Calculations on the (010) surface plane of In$_2$GaP$_2$Sb in #8 (8.4 Å slab) with r2SCAN+SOC (remark: doubtful: it includes the strain energy of another functional's geometry) yield a surface energy of 0.55 J/m2.